| compound | symmetry | system | method | remark | result |
|---|---|---|---|---|---|
| free-standing (11-20) film of 3 cation layers cut from hexagonal (P-3m1) La2O3 | - | indexing cell: 3.9 × 3.9 × 6.1 Å, adsorbates: none | one-shot HSE06 on r2SCAN+rVV10 orbitals and geometries | not checked against measurements | surface energy (mean of both faces) 1.02 J/m²; energy relative to the bulk hexagonal (P-3m1) phase 880.5 meV per cation |
| freestanding ZrO₂ membrane with (211) faces and 5 cation layers, derived from the antipolar orthorhombic Pbca polymorph | - | orientation given for a 10.1 × 5.3 × 5.1 Å bulk cell, uncapped film at its equilibrium in-plane lattice constants, areas referred to the as-cut film | PBEsol on r2SCAN+rVV10 geometries | not checked against measurements | surface energy (mean of both faces) 1.13 J/m²; energy relative to the bulk monoclinic (P21/c) phase 362.7 meV per cation; energy of the crystal that it was cut from relative to the bulk monoclinic (P21/c) phase 41.0 meV per cation; magnitude of the difference between its faces' vacuum levels 0.00 eV |
| M-phase (P21/c) HfO₂ (101) film with 7 layers of metal ions and vacuum on both sides | - | without adsorbed species | r2SCAN+rVV10 | not checked against measurements | surface energy (mean of both faces) 2.12 J/m²; energy relative to the bulk monoclinic (P21/c) phase 771.6 meV per cation; magnitude of the difference between its faces' vacuum levels 0.00 eV |
| a free-standing (001) film of 8 cation layers cut from monoclinic (P21/c) Hf0.5Zr0.5O2 | - | Hf and Zr in alternate planes, in-plane lattice relaxed, with areas as cut, bare | r2SCAN+rVV10 | not checked against measurements | surface energy (mean of both faces) 1.78 J/m²; energy relative to the bulk monoclinic (P21/c) phase 369.7 meV per cation; energy of the crystal that it was cut from relative to the bulk monoclinic (P21/c) phase 0.4 meV per cation; magnitude of the difference between its faces' vacuum levels 0.18 eV |
| AlMo₃ (2 1 1) surface | Pm-3n | outer planes as cut: Mo2/Al2Mo2/Mo2/Mo2 at depths of 0.0/0.5/1.0/2.0 Å | RPBE//rev-vdW-DF2 | not checked against measurements | surface energy 2.69 J/m² |
| freestanding rutile-type TiO₂ (P42/mnm) nanosheet with (110) faces and a thickness of 4 cation layers | - | in-plane lattice constants optimized, areas taken before relaxation, unpassivated | r2SCAN on r2SCAN+rVV10 geometries | not checked against measurements | surface energy (mean of both faces) 0.59 J/m²; magnitude of the difference between its faces' vacuum levels 0.00 eV |
| (010)-oriented freestanding β-Ga₂O₃ (C2/m) film 10 cation layers thick | - | indices w.r.t. 12.2×3.0×5.8 Å cell, O swapped for 2 F on both sides, 3× per side per 69 Å² | r2SCAN+rVV10 | not checked against measurements | surface energy (mean of both faces, relative to the crystal and free HF and H2O at 0 K) 0.35 J/m²; energy relative to the bulk β (C2/m) phase and free HF and H2O at 0 K 75.2 meV per cation; energy change from the bare film (per O replaced by 2 F, taking up HF and giving off H2O, negative if favorable) -2.061 eV; magnitude of the difference between its faces' vacuum levels 0.00 eV |
| IrSi | Pnma | (011) surface, outer planes as cut: Ir2/Si2/Si2/Ir2 at depths of 0.0/0.8/1.9/2.7 Å, axes: 5.6 × 3.3 × 6.3 Å | optB88-vdW//rev-vdW-DF2 | not checked against measurements | surface energy 2.49 J/m² |
| Pd2Si | P-62m | (10-10) surface, outer planes as cut: Pd/Pd/Si/Pd at depths of 0.0/1.2/1.5/1.9 Å | optB88-vdW//rev-vdW-DF2 | not checked against measurements | surface energy (at mid-range chemical potentials) 1.81 J/m² |
| Al₃Zr (1 1 0) surface | I4/mmm | outer planes as cut: Al2Zr2/Al4/Al2Zr2/Al4 at depths of 0.0/1.4/2.8/4.3 Å, axes: 4.0 × 4.0 × 17.3 Å | r2SCAN+rVV10//rev-vdW-DF2 | not checked against measurements | surface energy (at mid-range chemical potentials) 2.34 J/m² |
| free-standing (100) film of 7 cation layers cut from body-centred tetragonal (P42/mnm) GaN | - | indexing cell: 5.5 × 5.5 × 3.2 Å, adsorbates: none | PBEsol on r2SCAN+rVV10 geometries | not checked against measurements | surface energy (mean of both faces) 1.21 J/m²; energy relative to the bulk wurtzite (P63mc) phase 302.3 meV per cation; energy of the crystal that it was cut from relative to the bulk wurtzite (P63mc) phase 114.1 meV per cation; magnitude of the difference between its faces' vacuum levels 0.00 eV |
| Al3Sc | - | (112) surface, L12 structure, unreconstructed, vicinal to (111), second lowest-energy edge termination in PBEsol at midway chemical potentials, whose least coordinated atom is Al with 7 neighbours, with 0.33 fewer Sc atoms per period than the crystal and its terraces would have | RPBE on rescaled PBEsol geometries | not checked against measurements | surface energy (chemical potentials midway between the pure elements' limits) 1.38 J/m² |